First-principles data

crystal, space group, case, functional, result
MnCu4In, F-43m, +1% uniaxial strain along [110], SCAN+rVV10, net spin moment 0.70 μ_B/atom
Ti3Zn2Al, P4/mmm, -, r²SCAN, average volume per atom 15.5 A^3/atom
La2TiInO6, R-3, -, CAM-B3LYP, average volume per atom 13.3 A^3/atom
LaH2I, P-3m1, -, vdW-DF3-opt2, hole effective mass mh* harmonically averaged over directions 1.743 mₑ